HSE gives substitutional phosphorus on the oxygen site in cubic SrLa₂O₄ (Fd3̄m, #227) (site fraction 1/16) a calculated largest gap near EF of 1.853 eV, a calculated E_LUMO − E_HOMO of 1.280 eV and a net spin magnetization integrated over the cell of 1 Bohr magnetons.